| compound | space group | system | theory | remark | result |
|---|---|---|---|---|---|
| Mg5S4Se | R3m | - | HSE03 | - | volume 23.4 Å³ per atom |
| HfSe3TeZr | P3m1 | -2.25% strain along [1-100], no Poisson relaxation | r²SCAN+D3(BJ) | - | mean distance to the nearest neighbour 2.694 Å; shortest distance from Se to its first shell of neighbours 2.653 Å; longest distance from Se to its first shell of neighbours 2.677 Å |
| Cd4SSeTe2 | P-42m | - | PET-OMAD-S+D3(BJ) (machine-learned potential) | - | volume 29.1 Å³ per atom |
| I6NaRbTe | P312 | - | PET-MAD-S 1.6 (machine-learned potential) | doubtful: it relaxed to a cell whose proportions differ from the given one's by over 8% | bulk modulus 9 GPa |